Task: estimate the r2SCAN+U+rVV10 result for Cs3Cu2MnCl9 (P-3m1).
Answer: site-projected magnetic moment of Cu -0.42 Bohr magnetons and site-projected magnetic moment of Mn 4.25 Bohr magnetons

Task: estimate the DFT-r2SCAN result for Sr2Ca6P (Fm-3m).
Answer: site-projected magnetic moment of Sr 0.07 Bohr magnetons and site-projected magnetic moment of P 0.04 Bohr magnetons

Task: estimate the r2SCAN+U result for Mg2MnSnO6 (R3).
Answer: site-projected magnetic moment of Mn 2.67 Bohr magnetons

Q: What does DFT-r2SCAN give for ZrNb4Mn5 (P4/mmm)?
A: The site-projected magnetic moment of Zr is -0.67 Bohr magnetons.

Q: What does DFT-r2SCAN give for AgNb14O36 (Immm)?
A: The site-projected magnetic moment of Ag is 0.33 Bohr magnetons.

Q: What does r2SCAN+U give for Rb4SrPu3O12 (Im-3m)?
A: The site-projected magnetic moment of Pu is 1.93 Bohr magnetons.

Task: estimate the r2SCAN+rVV10 result for K2NiCrSe4 (Fddd).
Answer: site-projected magnetic moment of Ni 1.00 Bohr magnetons, site-projected magnetic moment of Cr -1.75 Bohr magnetons and site-projected magnetic moment of Se 0.14 Bohr magnetons

Task: estimate the r2SCAN+U result for Mn(CO3)2 (P21/c).
Answer: site-projected magnetic moment of Mn 2.70 Bohr magnetons

Q: What does DFT-r2SCAN give for Ti2CrCo (P4/mmm)?
A: The site-projected magnetic moment of Ti is -0.14 Bohr magnetons, the site-projected magnetic moment of Cr is 1.93 Bohr magnetons and the site-projected magnetic moment of Co is -1.12 Bohr magnetons.

Task: estimate the DFT-r2SCAN result for PuRhH5 (Immm).
Answer: site-projected magnetic moment of Pu 4.52 Bohr magnetons and site-projected magnetic moment of Rh 0.03 Bohr magnetons

Task: estimate the DFT-r2SCAN result for AcZnPuO6 (P312).
Answer: site-projected magnetic moment of Pu 1.18 Bohr magnetons and site-projected magnetic moment of O -0.07 Bohr magnetons

Q: What does r2SCAN+U give for TlCuPuBr5 (C2/c)?
A: The site-projected magnetic moment of Cu is -0.03 Bohr magnetons and the site-projected magnetic moment of Pu is 4.84 Bohr magnetons.

Task: estimate the r2SCAN+rVV10 result for Rb3InPu3S8 (R-3m).
Answer: site-projected magnetic moment of Pu 4.51 Bohr magnetons

Task: estimate the DFT-r2SCAN result for Sr4TiOsO8 (Cmmm).
Answer: site-projected magnetic moment of Ti -0.04 Bohr magnetons and site-projected magnetic moment of Os 0.95 Bohr magnetons

Task: estimate the DFT-r2SCAN result for Sc12NiIn3 (P4/mmm).
Answer: site-projected magnetic moment of Ni -0.03 Bohr magnetons

Q: What does DFT-r2SCAN give for La2TiAu3Ge4 (P-4m2)?
A: The site-projected magnetic moment of La is 0.05 Bohr magnetons and the site-projected magnetic moment of Ti is 0.72 Bohr magnetons.